DFT results

Within PBE, H4NiPdS2O10 (space group P-1) is found to have a density of 3.265 g/cm³, a mean distance to the nearest neighbour of 1.382 Å, a lattice constant a of 5.030 Å, a lattice constant b of 5.310 Å, a lattice constant c of 7.844 Å and a mean distance from Ni to its 6 nearest neighbours of 2.081 Å.
Within PBEsol, the (100) surface of copper tin oxide (CuSnO2) (space group No. 107) (slab thickness = 5.8 Å) (remark: doubtful) is found to have a density of states within about 0.2 eV of the Fermi level of 0.301 states/eV per atom.
The (11-20) surface of tin germanide (SnGe5) (space group No. 156) (d_slab = 6.3 Å, hydrogen termination) was studied in PBE, where its distance between the film's outermost nuclei other than H equals 4.355 Å and its shortest distance between two atoms other than H equals 2.476 Å.
lithium aluminum gallium sulfide (Li3AlGa2S6) (space group No. 5) was studied in r2SCAN+D3(BJ)-ATM (remark: doubtful: it includes the strain energy of another functional's geometry), where its energy of mixing from LiAlS2 and LiGaS2 in the P-4m2 structure equals 1.596 meV/atom.